Calculated properties

The (100) surface of MgCdZn3Te5 [Imm2] (6.6 Å film) was studied in DFT-PBEsol, where its computed min. direct gap equals 1.656 eV.

The (11-20) surface of rhombohedral TiTaZnC [R3m, #160] (6.1 Å film) was studied in hybrid DFT (HSE06), where its computed band gap equals 0.00 eV.

The W_Y defect in alpha-yttrium dicarbide (1 in 16) was studied in r2SCAN+SOC, where its ΔE_sub equals 4.93 eV.

The v_Ga× defect (site 4 of 7) in trigonal ordered Ga0.875Al0.125Te0.125Se0.875 [P3m1, #156] (48-atom cell) was studied in r2SCAN+D3(BJ), where its computed highest occupied to lowest unoccupied eigenvalue gap equals 0.000 eV.